First-principles data

## SiFI2 adsorbed on Ru/Si-terminated CsCl-type RuSi(110)
rev-vdW-DF2 results
d(Si_ads–Ru_surf), shortest: 2.31 Å
d(I_ads–Ru_surf), shortest: 2.81 Å
d(F–Si) in the adsorbate: 1.61 Å
longest intra-adsorbate Si-I bond length: 2.74 Å

## SiH2/Ru(0001), clean surface, coverage 0.99 per nm², intact
rev-vdW-DF2 results
remark: partly dissociated, with a bond stretched by over 18%; at best metastable, as a reacted form is lower in r2SCAN+rVV10
length of the shortest adsorbate-to-surface Si-Ru bond: 2.38 Å